Formula, Space group, System, Functional, Result
YPtAl, P-62m, -, HSE06, average volume per atom 19.6 Å^3/atom
SiSn, P6_3mc, (0001) plane strained biaxially by -1%, PBEsol, lowest optical phonon frequency at Γ (imaginary shown as negative) 34.67 1/cm
Ga5AlAs4N2, P3m1, -, HLE17, calculated energy band gap 0.00 eV
KNa3O2, P-4m2, -, HLE16, "average high-frequency dielectric constant 2.396; n_avg (long-wavelength limit, mean over directions) 1.548"
SrCa3Ag6Al2, R3m, -, PET-MAD-S 1.6 (machine-learned potential), bulk modulus K 51 GPa
Mg6InSn, P-6m2, -, r²SCAN, electron-phonon resistivity at 300 K 14.3 μΩ cm
YScIn2N4, P2/m, +1.2% biaxial strain in the (001) plane, PBEsol on HSE06 bands+SOC, "electron mobility (directional average, 300 K) 673.3 cm2/V·s; electron mobility μ_n (avg. in strained plane, T = 300 K) 678.1 cm2/V·s; mobility of electrons along the normal to the strained plane at T = 300 K 663.5 cm2/V·s; direction-averaged hole drift mobility at 300 K 92.47 cm2/V·s; average hole drift mobility in the plane of strain at 300 K 76.17 cm2/V·s; out-of-plane hole mobility at 300 K (normal to the strain plane) 125.1 cm2/V·s"
W2CoIrNi2Si6, Fmm2, -, PBEsol, average volume per atom 14.3 Å^3/atom
Cd2Zn3S4Se, I-4m2, -, r²SCAN, lowest optical phonon frequency at Γ (imaginary shown as negative) 34.53 1/cm; average κ_L at 300 K 5.688 W/m·K; lattice thermal conductivity perpendicular to the c axis at 300 K 6.744 W/m·K; average κ_L at 300 K (isotopically pure) 5.845 W/m·K
PtNiGe2Si2, R-3m, "uniaxial [0001] strain of +2.4%, laterally clamped", r²SCAN+SOC, mean density of states in a window of roughly ±0.2 eV centred on E_F 0.328 states/eV per atom
CoMo3, C2/m, -, PET-OMat-S (machine-learned potential), average volume per atom 14.6 Å^3/atom
RbCaH2F, P4/mmm, +1.6% uniaxial strain along [100], N12, ε_s 13.4